When the rubidium tin chloride RbSnCl3 (Pnma) is calculated with G0W0@r²SCAN, the computed direct–fundamental quasiparticle gap difference (G₀W₀, electron–hole interaction neglected) is 0.00 eV.